Simulation summary

AsIn5P4 (space group I-4m2, tetragonal); r2SCAN+SOC; hole mass (harmonic mean over directions): 0.151 m_e
CoGeRh2Y2 (space group C2/m, monoclinic); PET-OMat-S (machine-learned potential); volume: 17.3 Å³/atom